Within LDA (VWN), GeBi3SbTe7 (space group P3m1) is found to have a calculated lowest direct bandgap of 0.306 eV.
Within Stillinger-Weber (force field), Cd₃Hg₃S₃TeSe₂ (space group No. 157) is found to have a volume of 27.2 Å^3/atom.